Relaxed structures from a DFT study of the reaction O2 → O* + O* (dissociative adsorption) on bare Co(0001)

They can include metastable forms and reference structures, such as a clean host or a free molecule. Learned potentials proposed many of the starting structures, and made any amorphous part.

A slab (Co64O2, net moment 115.7 μB), relaxed in r2SCAN+rVV10 with the first 32 atoms held:
66
Lattice="9.8533 0 0 -4.9267 8.5332 0 0 0 22.5" pbc="T T F"
Co 0 1.422 6
Co 2.463 1.422 6
Co 4.927 1.422 6
Co 7.39 1.422 6
Co -1.232 3.555 6
Co 1.232 3.555 6
Co 3.695 3.555 6
Co 6.158 3.555 6
Co -2.463 5.689 6
Co 0 5.689 6
Co 2.463 5.689 6
Co 4.927 5.689 6
Co -3.695 7.822 6
Co -1.232 7.822 6
Co 1.232 7.822 6
Co 3.695 7.822 6
Co 1.232 0.711 8.001
Co 3.695 0.711 8.001
Co 6.158 0.711 8.001
Co 8.622 0.711 8.001
Co 0 2.844 8.001
Co 2.463 2.844 8.001
Co 4.927 2.844 8.001
Co 7.39 2.844 8.001
Co -1.232 4.978 8.001
Co 1.232 4.978 8.001
Co 3.695 4.978 8.001
Co 6.158 4.978 8.001
Co -2.463 7.111 8.001
Co 0 7.111 8.001
Co 2.463 7.111 8.001
Co 4.927 7.111 8.001
Co -0.006 1.42 10.04
Co 2.462 1.42 10.041
Co 4.926 1.424 10.04
Co 7.382 1.423 10.041
Co 1.228 3.555 10.045
Co 1.226 7.819 10.048
Co -1.235 3.559 10.051
Co 3.69 3.56 10.052
Co 6.154 3.58 10.08
Co -2.48 5.685 10.108
Co -0.015 5.688 10.056
Co 2.471 5.688 10.056
Co 4.937 5.684 10.107
Co -3.7 7.814 10.074
Co -1.242 7.817 10.053
Co 3.697 7.816 10.052
Co 1.229 0.739 11.958
Co 3.687 0.729 11.959
Co 6.154 0.72 11.969
Co 8.623 0.73 11.958
Co 0.009 2.836 11.965
Co 2.45 2.836 11.966
Co 4.912 2.811 11.953
Co 7.4 2.811 11.951
Co 1.228 4.969 11.951
Co 0.026 7.125 11.964
Co 2.428 7.125 11.963
Co 4.887 7.195 12.049
Co -1.182 4.933 12.055
Co 3.64 4.935 12.058
Co -2.431 7.194 12.051
Co 6.157 4.893 12.258
O -2.297 5.791 13.218
O 4.76 5.793 13.216

A slab (Co64O2, net moment 116 μB), relaxed in r2SCAN+rVV10 with the first 32 atoms held:
66
Lattice="9.8533 0 0 -4.9267 8.5332 0 0 0 22.5" pbc="T T F"
Co 0 1.422 6
Co 2.463 1.422 6
Co 4.927 1.422 6
Co 7.39 1.422 6
Co -1.232 3.555 6
Co 1.232 3.555 6
Co 3.695 3.555 6
Co 6.158 3.555 6
Co -2.463 5.689 6
Co 0 5.689 6
Co 2.463 5.689 6
Co 4.927 5.689 6
Co -3.695 7.822 6
Co -1.232 7.822 6
Co 1.232 7.822 6
Co 3.695 7.822 6
Co 1.232 0.711 8.001
Co 3.695 0.711 8.001
Co 6.158 0.711 8.001
Co 8.622 0.711 8.001
Co 0 2.844 8.001
Co 2.463 2.844 8.001
Co 4.927 2.844 8.001
Co 7.39 2.844 8.001
Co -1.232 4.978 8.001
Co 1.232 4.978 8.001
Co 3.695 4.978 8.001
Co 6.158 4.978 8.001
Co -2.463 7.111 8.001
Co 0 7.111 8.001
Co 2.463 7.111 8.001
Co 4.927 7.111 8.001
Co 0 1.418 10.045
Co 2.455 1.418 10.046
Co -1.238 3.56 10.047
Co 3.691 3.559 10.047
Co 0 5.694 10.045
Co 2.453 5.693 10.046
Co 1.226 7.832 10.039
Co 4.922 1.426 10.057
Co 7.385 1.427 10.057
Co 1.227 3.558 10.056
Co 6.153 3.572 10.059
Co -2.464 5.709 10.072
Co 4.916 5.708 10.07
Co -1.257 7.817 10.067
Co 3.708 7.816 10.066
Co -3.702 7.798 10.161
Co 1.23 0.742 11.985
Co 3.703 0.719 11.972
Co 6.155 0.706 11.98
Co 8.607 0.716 11.969
Co -0.007 2.846 11.966
Co 2.461 2.849 11.967
Co 4.921 2.857 11.977
Co 7.387 2.856 11.977
Co -1.226 4.981 11.963
Co 1.226 4.983 11.973
Co 3.677 4.981 11.966
Co 6.151 4.997 11.973
Co -0.002 7.114 11.963
Co 2.456 7.113 11.963
Co -2.417 7.123 12.242
Co 4.873 7.116 12.241
O 5.442 7.036 13.948
O -2.987 7.115 13.949

A slab (Co64O2, net moment 115.8 μB), relaxed in r2SCAN+rVV10 with the first 32 atoms held:
66
Lattice="9.8533 0 0 -4.9267 8.5332 0 0 0 22.5" pbc="T T F"
Co 0 1.422 6
Co 2.463 1.422 6
Co 4.927 1.422 6
Co 7.39 1.422 6
Co -1.232 3.556 6
Co 1.232 3.556 6
Co 3.695 3.556 6
Co 6.158 3.556 6
Co -2.463 5.689 6
Co 0 5.689 6
Co 2.463 5.689 6
Co 4.927 5.689 6
Co -3.695 7.822 6
Co -1.232 7.822 6
Co 1.232 7.822 6
Co 3.695 7.822 6
Co 1.232 0.711 8.001
Co 3.695 0.711 8.001
Co 6.158 0.711 8.001
Co 8.622 0.711 8.001
Co 0 2.844 8.001
Co 2.463 2.844 8.001
Co 4.927 2.844 8.001
Co 7.39 2.844 8.001
Co -1.232 4.978 8.001
Co 1.232 4.978 8.001
Co 3.695 4.978 8.001
Co 6.158 4.978 8.001
Co -2.463 7.111 8.001
Co 0 7.111 8.001
Co 2.463 7.111 8.001
Co 4.927 7.111 8.001
Co -1.235 3.56 10.047
Co 3.693 3.556 10.041
Co 2.454 5.689 10.044
Co 1.225 7.83 10.041
Co 0.008 1.416 10.064
Co 2.445 1.41 10.067
Co 4.924 1.428 10.055
Co 7.391 1.428 10.051
Co 1.227 3.559 10.051
Co 6.157 3.565 10.052
Co -2.47 5.708 10.065
Co -0.005 5.693 10.05
Co 4.921 5.704 10.066
Co -1.257 7.824 10.065
Co 3.7 7.82 10.063
Co -3.724 7.812 10.153
Co 3.745 0.746 11.97
Co 6.168 0.706 11.973
Co 8.609 0.717 11.966
Co -0.006 2.843 11.967
Co 2.461 2.86 11.961
Co 4.921 2.866 11.975
Co 7.395 2.854 11.974
Co -1.239 4.981 11.966
Co 1.218 4.975 11.977
Co 3.67 4.977 11.965
Co 6.151 4.973 11.97
Co 0.009 7.109 11.958
Co 2.446 7.099 11.962
Co 1.269 0.764 12.092
Co -2.397 7.126 12.086
Co 4.823 7.062 12.247
O -3.198 8.105 13.538
O 5.413 7.364 13.902

A slab (Co64O2, net moment 115.7 μB), relaxed in r2SCAN+rVV10 with the first 32 atoms held:
66
Lattice="9.8533 0 0 -4.9267 8.5332 0 0 0 22.5" pbc="T T F"
Co 0 1.422 6
Co 2.463 1.422 6
Co 4.927 1.422 6
Co 7.39 1.422 6
Co -1.232 3.555 6
Co 1.232 3.555 6
Co 3.695 3.555 6
Co 6.158 3.555 6
Co -2.463 5.689 6
Co 0 5.689 6
Co 2.463 5.689 6
Co 4.927 5.689 6
Co -3.695 7.822 6
Co -1.232 7.822 6
Co 1.232 7.822 6
Co 3.695 7.822 6
Co 1.232 0.711 8.001
Co 3.695 0.711 8.001
Co 6.158 0.711 8.001
Co 8.622 0.711 8.001
Co 0 2.844 8.001
Co 2.463 2.844 8.001
Co 4.927 2.844 8.001
Co 7.39 2.844 8.001
Co -1.232 4.978 8.001
Co 1.232 4.978 8.001
Co 3.695 4.978 8.001
Co 6.158 4.978 8.001
Co -2.463 7.111 8.001
Co 0 7.111 8.001
Co 2.463 7.111 8.001
Co 4.927 7.111 8.001
Co 4.918 1.427 10.048
Co 7.383 1.422 10.04
Co -1.24 3.558 10.042
Co 1.226 3.558 10.045
Co -0.006 5.695 10.042
Co 1.228 7.828 10.04
Co -0.002 1.424 10.052
Co 2.451 1.416 10.056
Co 3.694 3.57 10.056
Co 6.15 3.567 10.052
Co -2.477 5.697 10.075
Co 2.46 5.689 10.052
Co 4.924 5.706 10.109
Co -3.711 7.816 10.108
Co -1.246 7.823 10.052
Co 3.711 7.812 10.079
Co 3.718 0.733 11.964
Co 6.16 0.71 11.968
Co 8.595 0.743 11.95
Co 4.919 2.814 11.964
Co 7.405 2.842 11.958
Co -0.005 2.86 11.965
Co 2.451 2.851 11.952
Co -1.213 4.966 11.957
Co 1.216 4.974 11.966
Co 0.009 7.1 11.958
Co 2.422 7.118 11.95
Co 1.217 0.78 12.058
Co 6.208 4.906 12.052
Co 3.627 4.955 12.059
Co -2.378 7.104 12.051
Co 4.847 7.157 12.26
O 4.927 5.498 13.22
O -3.53 7.917 13.221

A slab (Co64O2, net moment 116.9 μB), relaxed in r2SCAN+rVV10 with the first 32 atoms held:
66
Lattice="9.8533 0 0 -4.9267 8.5332 0 0 0 22.5" pbc="T T F"
Co 0 1.422 6
Co 2.463 1.422 6
Co 4.927 1.422 6
Co 7.39 1.422 6
Co -1.232 3.555 6
Co 1.232 3.555 6
Co 3.695 3.555 6
Co 6.158 3.555 6
Co -2.463 5.689 6
Co 0 5.689 6
Co 2.463 5.689 6
Co 4.927 5.689 6
Co -3.695 7.822 6
Co -1.232 7.822 6
Co 1.232 7.822 6
Co 3.695 7.822 6
Co 1.232 0.711 8.001
Co 3.695 0.711 8.001
Co 6.158 0.711 8.001
Co 8.622 0.711 8.001
Co 0 2.844 8.001
Co 2.463 2.844 8.001
Co 4.927 2.844 8.001
Co 7.39 2.844 8.001
Co -1.232 4.978 8.001
Co 1.232 4.978 8.001
Co 3.695 4.978 8.001
Co 6.158 4.978 8.001
Co -2.463 7.111 8.001
Co 0 7.111 8.001
Co 2.463 7.111 8.001
Co 4.927 7.111 8.001
Co 0.006 1.415 10.043
Co 4.917 1.423 10.036
Co 7.392 1.428 10.037
Co -1.24 3.572 10.043
Co 1.227 3.558 10.031
Co 3.694 3.557 10.039
Co 6.161 3.563 10.039
Co 2.461 5.694 10.04
Co 4.926 5.693 10.029
Co 1.224 7.82 10.037
Co 3.699 7.827 10.039
Co 2.46 1.425 10.085
Co -2.45 5.72 10.119
Co -0.003 5.691 10.086
Co -3.666 7.824 10.119
Co -1.228 7.829 10.13
Co -0.014 2.841 11.944
Co 6.158 0.715 11.951
Co 8.593 0.706 11.962
Co 4.928 2.845 11.958
Co 7.368 2.829 11.964
Co 2.458 2.887 11.965
Co 1.263 4.957 11.965
Co 3.691 4.978 11.958
Co 6.123 4.969 11.956
Co 2.462 7.117 11.958
Co 4.898 7.088 11.955
Co 1.141 0.739 12.105
Co 3.732 0.758 12.077
Co -1.254 4.892 12.106
Co 0.055 7.128 12.074
Co -2.525 7.078 12.321
O 2.447 0.237 13.275
O -1.029 6.272 13.275

A slab (Co64O2, net moment 116.6 μB), relaxed in r2SCAN+rVV10 with the first 32 atoms held:
66
Lattice="9.8533 0 0 -4.9267 8.5332 0 0 0 22.5" pbc="T T F"
Co 0 1.422 6
Co 2.463 1.422 6
Co 4.927 1.422 6
Co 7.39 1.422 6
Co -1.232 3.556 6
Co 1.232 3.556 6
Co 3.695 3.556 6
Co 6.158 3.556 6
Co -2.463 5.689 6
Co 0 5.689 6
Co 2.463 5.689 6
Co 4.927 5.689 6
Co -3.695 7.822 6
Co -1.232 7.822 6
Co 1.232 7.822 6
Co 3.695 7.822 6
Co 1.232 0.711 8.001
Co 3.695 0.711 8.001
Co 6.158 0.711 8.001
Co 8.622 0.711 8.001
Co 0 2.844 8.001
Co 2.463 2.844 8.001
Co 4.927 2.844 8.001
Co 7.39 2.844 8.001
Co -1.232 4.978 8.001
Co 1.232 4.978 8.001
Co 3.695 4.978 8.001
Co 6.158 4.978 8.001
Co -2.463 7.111 8.001
Co 0 7.111 8.001
Co 2.463 7.111 8.001
Co 4.927 7.111 8.001
Co -0.007 1.42 10.037
Co 2.462 1.421 10.037
Co 7.372 1.417 10.045
Co -1.242 3.559 10.038
Co 1.22 3.555 10.042
Co 3.688 3.559 10.038
Co 6.15 3.569 10.046
Co -0.007 5.696 10.037
Co 2.457 5.689 10.038
Co 3.696 7.817 10.045
Co 4.906 1.41 10.06
Co -2.482 5.707 10.113
Co 4.92 5.69 10.087
Co -3.693 7.805 10.11
Co -1.265 7.808 10.122
Co 1.206 7.819 10.06
Co 1.214 0.756 11.936
Co 4.923 2.852 11.949
Co -1.206 4.945 11.938
Co 2.465 7.11 11.948
Co 6.186 0.731 11.971
Co 8.616 0.717 11.96
Co -0.001 2.848 11.963
Co 7.389 2.842 11.963
Co 2.459 2.853 11.953
Co 1.234 4.974 11.952
Co 3.658 4.96 11.97
Co 3.688 0.774 12.062
Co 6.175 4.919 12.088
Co 0.048 7.078 12.059
Co 4.881 7.162 12.084
Co -2.469 7.111 12.429
O 5.942 6.282 13.304
O -1.027 7.941 13.284
